Simulation summary

MnPt3O6 (space group Cmmm), neutral Pt vacancy defect (VPt) (6-fold site), calculated in a cell of 30 atoms by PBEsol+DMFT (remark: not the ground state) => largest screened d-shell local moment in the paramagnetic phase 4.741 μ_B, maximum instantaneous local moment of a d shell 4.769 μ_B
Ga2S2Te (space group I41md), substitutional Bi on the Te site (BiTe), substituted fraction x = 1/8 by DFT (LDA) => calculated E_LUMO − E_HOMO 0.477 eV
Hf2CrRh (space group P4/mmm), (110) surface, 4.5 Å film by DFT-HSE06 => E_vac − EF 3.90 eV
LaRhSb2 (space group P4/nmm) by DFT-r2SCAN => lattice parameter along the a axis 4.413 Å, unit cell dimension c 10.41 Å, density 7.949 g/cm3, average nearest-neighbor distance 2.933 Å, shortest interatomic distance 2.637 Å
Ta2ZnBrCl5 (space group Cm) by r2SCAN+D3(BJ) => density 6.012 g/cm3, average nearest-neighbor distance 2.464 Å, lattice parameter along the a axis 14.27 Å, b-axis length 3.322 Å, unit cell dimension c 8.456 Å, angle β between the conventional lattice vectors a and c 109.4 degrees
Hf2Cu3Ga (space group Fmmm) by DFT-r2SCAN => formation enthalpy -0.26 eV/atom
AISe(11-20) slab (space group R-3m), thickness t = 3.9 Å by DFT-r2SCAN => EA 3.46 eV
EuFeO3 (space group Pnma), (100) surface, 5.3 Å film by DFT-HSE06 (remark: not the ground state; doubtful: it includes the strain energy of another functional's geometry) => specific surface energy 0.80 J m⁻²
RhPdCuIn (space group F-43m) by DFT-PBEsol => average DOS within approximately ±0.4 eV of the Fermi level 0.362 states/eV per atom, modulus of rigidity (Hill average) 57.61 GPa, E_Hill 156.0 GPa, c11 214.2 GPa, c12 160.2 GPa, c44 95.18 GPa
Hf2ZrRhAu2Al3(010) slab (space group Amm2), thickness t = 11.6 Å by DFT-r2SCAN => average DOS within approximately ±0.2 eV of the Fermi level 0.483 states/eV per atom
ScOBr (space group Pmmn), sheet, 2 layers by HSE06+D3(BJ) => valence band maximum below the vacuum level 8.07 eV
Mg2Hf3ZrIn2 (space group Fmmm) by DFT-r2SCAN => mean nearest-neighbour (NN) distance of hafnium for a coordination number of 12 3.116 Å